Simulation summary

Task: estimate the DFT (r2SCAN) result for rhombohedral FePd3(11-20) (R-3m, No. 166) (8.2 Å film).
Answer: magnetization M 1.1 Bohr magnetons per atom